DFT results

HSE06 on r2SCAN+rVV10 geometries predicts that P21/c Hf₀.₅Zr₀.₅O₂ with 6.25% of the cations replaced by Ga and 6.25% by Ta (σ = 0, single SQS configuration, Hf₁₄Zr₁₄Ga₂Ta₂O₆₄) (remark: not checked against measurements) has an energy relative to the polar Pca21 phase of -63.2 meV per formula unit.

DD-r2SCAN gives B substituting for Ge (B_Ge) in α-quartz germanium dioxide (most stable geometry for each charge state) (remark: the supercell may bias an open shell's anisotropy; not checked against measurements) a slope of the formation energy with tensile biaxial strain in the (001) plane (charge 0) of 30 meV/%, a slope of the formation energy with tensile strain under uniaxial stress along [100] (charge 0, minimum over orientations) of 1 meV/% and a slope of the formation energy with tensile strain under uniaxial stress along [100] (charge 0, maximum over orientations) of 30 meV/%.

transition-state theory on r2SCAN+rVV10 predicts that the reaction O-H* + MoOF4 → O-MoOF3* + HF on methyl-terminated amorphous SiO₂ with residual OH (2.8 Si-CH₃ and 1.4 OH per nm²), a model of SiOCH (10 Pa gas pressure, 1.45 nm² cell) (remark: not checked against measurements; one patch of a glass that a learned potential made; the slab may have a lower form) has a Arrhenius activation energy of desorption of the gaseous product (250 °C) of 0.51 eV, a log10 of the prefactor of desorption of the gaseous product in s⁻¹ (250 °C) of 16.2 and a log10 of the rate constant of desorption of the gaseous product in s⁻¹ (250 °C) of 11.3.

HSE predicts that a substitutional nitrogen impurity (N_O) in an amorphous oxide of In and Ga in the atomic ratio 3:1 (parent site O, CN = 4: Ga (1.97 Å), In (2.12, 2.19, 2.32 Å)) (remark: a learned potential made the glass; not checked against measurements, and a related check on crystals missed; one site in one model) has a reaction energy of filling the O vacancy (negative if favourable) (from ½N2, charge +2 when empty and -1 when filled, Fermi level at the conduction band minimum) of 2.39 eV.

rev-vdW-DF2 gives the band of the rock of NH2 bonded to Si (7 modes per cell) at the reacting site before the step N-H* + MoF6 → N-MoF5* + HF on β-Si3N4(0001) with 6.0 NH2 and 6.0 NH per nm² (1.5 nm² cell) (remark: such values missed their lab check in r2SCAN+rVV10) a harmonic wavenumber (intensity-weighted mean) of 859 cm-1.

r2SCAN+rVV10 predicts that the band of the rock of SiH3 bonded to Ge (2 modes per cell) at the reacting site after the step SiH4(g) → SiH3* + H* (at the two atoms of one dimer (bare Ge and bare Ge)) on Si (001) (2×1 phase, H-capped elsewhere) (cell covering 2.4 square nanometres) (remark: not checked against measurements; this method's intensities are noisy on Si and Ge, and weak ones by twofold or more; the product may have lower forms) has an infrared intensity (per cell, field normal to the surface) of 0.7 km/mol.

harmonic transition-state theory on r2SCAN+rVV10//rev-vdW-DF2 gives the decomposition of surface-bound CHCOH to surface-bound CHCO and hydrogen adatom on Cu(111) (remark: the same calculation in rev-vdW-DF2 missed its lab check on barriers; a much lower path may exist) a log10 of the forward rate constant in s⁻¹ (200 °C) of -0.1, a log10 of the forward rate constant in s⁻¹ (300 °C) of 2.4, a log10 of the forward rate constant in s⁻¹ (400 °C) of 4.2, a log10 of the backward rate constant in s⁻¹ (300 °C, per site at unit coverages) of -1.1 and a log10 of the reaction probability per collision from the gas (300 °C) of 0.0.

optB88-vdW//rev-vdW-DF2 gives the reaction 3 Ir(CH2CHCH2)(CO)3(g) + 10 SiH3Cl(g) → Ir3Si5(s) + 3 CH3CHCH2(g) + 5 SiCl2(g) + 9 CO(g) + 27/2 H2(g) (remark: this method missed its lab check, putting depositions too far uphill) an electronic reaction energy of 5.37 eV, a reaction free energy with each gas at 1 bar (200 °C) of -6.19 eV, a reaction free energy with each gas at 1 bar (300 °C) of -8.40 eV and a reaction free energy with each gas at 1 bar (400 °C) of -10.59 eV.